Computed values

Q: What does HSE06 give for the calcium-germanium pair (Ca$_{\mathrm{Ga}}$–Ge$_{\mathrm{Ga}}$) in wurtzite GaN (charge +1, spin 1/2, about C1 symmetry, nucleus: Ca with 4 N at 2.19 to 2.27 Å, part of the defect, 2.25 Å from the atom with the most spin)?
A: The ⁴³Ca nuclear quadrupole coupling constant is -2.96 MHz, the EFG asymmetry (V$_{xx}$ − V$_{yy}$)/V$_{zz}$ is 0.81, the atomic spin population (Voronoi partitioning) is 0.043 electrons, the site-projected net spin of s character (PAW sphere) is 0.005 electrons, the l = 1 component of the spin population in the atom's PAW sphere is 0.012 electrons and the N$_{d}$↑ − N$_{d}$↓ in the atom's PAW sphere is 0.027 electrons.

Q: What does PBEsol on HSE06 geometries give for Ca on Ga's site next to Li on Ga's site in β-Ga2O3 in C2/m (charge -2, spin 1/2, on the Ga site with 4 O at a mean 1.84 Å and the Ga site with 6 O at a mean 2.00 Å, about C1 symmetry, nucleus: Ca with 6 O at 2.15 to 2.36 Å, part of the defect, 2.28 Å from the atom with the most spin)?
A: The ⁴³Ca nuclear quadrupole coupling constant is -3.41 MHz and the atomic spin population (Voronoi partitioning) is -0.001 electrons.

Task: estimate the HSE06 result for the calcium-yttrium pair (Ca$_{\mathrm{Al}}$–Y$_{\mathrm{Al}}$) in sapphire (Al$_{2}$O$_{3}$) (charge 0, spin 1/2, about C1 symmetry, nucleus: Ca with 6 O at 2.04 to 2.47 Å, part of the defect, 2.47 Å from the atom with the most spin).
Answer: ⁴³Ca nuclear quadrupole coupling constant -6.02 MHz, EFG asymmetry (V$_{xx}$ − V$_{yy}$)/V$_{zz}$ 0.41, atomic spin population (Voronoi partitioning) -0.002 electrons, site-projected net spin of s character (PAW sphere) -0.002 electrons, l = 1 component of the spin population in the atom's PAW sphere 0.001 electrons and N$_{d}$↑ − N$_{d}$↓ in the atom's PAW sphere -0.003 electrons

Q: What does HSE06 give for the calcium-tantalum pair (Ca$_{\mathrm{Hf}}$–Ta$_{\mathrm{Hf}}$) in m-HfO$_{2}$ (charge -2, spin 1/2, about C1 symmetry, nucleus: Ca with 7 O at 2.21 to 2.42 Å, part of the defect, 3.28 Å from the atom with the most spin)?
A: The ⁴³Ca nuclear quadrupole coupling constant is -1.54 MHz, the EFG asymmetry (V$_{xx}$ − V$_{yy}$)/V$_{zz}$ is 0.81 and the atomic spin population (Voronoi partitioning) is 0.000 electrons.

Q: What does HSE06 give for a calcium substitutional on silicon (Ca$_{\mathrm{Si}}$) in 4H-SiC (4H polytype, charge -1, spin 1/2, on the quasi-cubic site of Si, about Cs symmetry, nucleus: Ca with 5 C at 2.23 to 2.95 Å, part of the defect, 2.23 Å from the atom with the most spin)?
A: The ⁴³Ca nuclear quadrupole coupling constant is -3.11 MHz, the EFG asymmetry (V$_{xx}$ − V$_{yy}$)/V$_{zz}$ is 0.22, the atomic spin population (Voronoi partitioning) is 0.067 electrons, the site-projected net spin of s character (PAW sphere) is 0.002 electrons, the l = 1 component of the spin population in the atom's PAW sphere is 0.015 electrons and the N$_{d}$↑ − N$_{d}$↓ in the atom's PAW sphere is 0.049 electrons.

Task: estimate the r2SCAN on HSE06 geometries result for interstitial Ca in diamond cubic Si in Fd-3m (charge 0, spin 1, about C3v symmetry, nucleus: Ca with 10 Si at 2.56 to 2.82 Å, part of the defect and with the most spin) (remark: probably depends on the cell's size).
Answer: ⁴³Ca nuclear quadrupole coupling constant -0.34 MHz and atomic spin population (Voronoi partitioning) 0.118 electrons

Q: What does DD-PBE0 on HSE06 geometries give for a calcium substitutional on aluminum (Ca$_{\mathrm{Al}}$) in w-AlN (charge +1, spin 1, about Cs symmetry, nucleus: Ca with 5 N at 2.16 to 2.85 Å, part of the defect, 2.23 Å from the atom with the most spin) (remark: the sign means little, as η is near 1)?
A: The ⁴³Ca nuclear quadrupole coupling constant is -3.84 MHz.